First-principles data

tetragonal TaNbN (100) (P4/nmm), 6.2 Å thin film by DFT (PBEsol) → density of states within about 0.2 eV of the Fermi level 0.811 states/eV per atom
orthorhombic V$_{3}$B$_{4}$ (100) (Immm), 7.4 Å thin film by DFT (LDA) → density of states within about 0.2 eV of the Fermi level 0.447 states/eV per atom